DFT results

[PBEsol on HSE06 geometries] 3C-silicon carbide (space group F-43m), Pt_Si, 3C polytype, charge 0, spin 1, about Cs symmetry, nucleus: Si with 4 C at 1.84 to 1.88 Å, 3.13 Å from the atom with the most spin (remark: the ground state is unsure; the isotropic part lacks core polarization): Si-29 contact hyperfine constant = 1.13 MHz, ²⁹Si anisotropic HFCC A_aniso (A∥ = A_iso + 2A_aniso) = 0.07 MHz